Lu2TlF7 (Cmmm, orthorhombic) by PBEsol (remark: without LO-TO splitting) → highest phonon wavenumber at q = 0 (without LO–TO splitting) 514 cm⁻¹